When barium metasilicate (BaSiO3) (space group P2_1, No. 4) is calculated with PBE0, the volume is 16.6 Å³/atom.

We ran r2SCAN on potassium magnesium trichloride (KMgCl3) (space group P4/mbm, No. 127) and found that its energy of formation is -2.21 eV/atom.

When tetragonal BaC2 (space group I4/mmm) is calculated with r2SCANh, the energy of formation is -0.10 eV/atom. Experimentally, BaC2 (I4/mmm) has a formation enthalpy of -0.26 eV/atom (298 K).

When CaAlSi (space group P63/mmc) is calculated with r2SCAN, the energy of formation is -0.43 eV/atom.

We ran PBE on chromium diboride (CrB2) (space group P-6m2, No. 187) and found that its density is 5.11 g/cm³, its energy above competing phases is 56 meV/atom, its cohesive energy is 5.91 eV/atom and its states at Fermi level is 0.44 per eV per atom. Experiment gives CrB2 (P6/mmm) a density of 5.22 g/cm³ (pycnometry).

We ran HSE06 on Cu7B6S6 (space group R-3, No. 148) and found that its energy of formation is -0.28 eV/atom.

When CN2S2Cl (space group Cmmm, No. 65) is calculated with r2SCAN+D4, the energy of formation is 0.27 eV/atom.

When ScBO3 (space group R-3c) is calculated with PBE, the calculated least direct gap is 4.32 eV.